Computed values

Task: estimate the PBEsol ΔSCF on r2SCAN geometries result for a vacancy on the Te sublattice paired with an In atom occupying a Cd lattice site in sphalerite-type CdTe (charge +1, atom: Te with 3 Cd at 2.81 to 2.84 Å and 1 In at 3.11 Å, 3.1 Å from the defect) (remark: such values missed their lab check, which had only other elements).
Answer: Te 3d core-level shift (CLS) referenced to the ideal bulk crystal 0.04 eV